Calculated properties

copper [No. 225] was studied in GFN1-xTB (tight binding), where its polycrystalline longitudinal elastic wave velocity v_l equals 3.564 km s⁻¹, its polycrystalline transverse sound velocity equals 1.530 km s⁻¹ and its elastic-constant Debye temperature T_D equals 213.7 K. When Cu (Fm-3m) is measured, the longitudinal speed of sound is 4660 m/s (sheet, grade M-1, acoustic wave velocities), the transverse speed of sound is 2.27 km/s (approximate) and the Debye temperature is 315 K (fcc, mean value).